Calculated properties

We ran HSE06 hybrid DFT on Mn on Ga's site next to interstitial Be in wurtzite GaN (space group P63mc) (charge +1, spin 5/2, about Cs symmetry) and found that its total beryllium spin population is 0.02 electrons, its total gallium spin population is 0.11 electrons, its total manganese spin population is 4.52 electrons and its total nitrogen spin population is 0.34 electrons. When the In_Ga–Be_Ga complex in beta-Ga2O3 (charge 0, spin 1/2, on the Ga site with 4 O at a mean 1.84 Å and the Ga site with 6 O at a mean 2.00 Å, about C1 symmetry) is calculated with r²SCAN on HSE06 geometries, the total beryllium spin population is -0.01 electrons, the total gallium spin population is -0.01 electrons, the total indium spin population is -0.01 electrons and the total oxygen spin population is 1.03 electrons.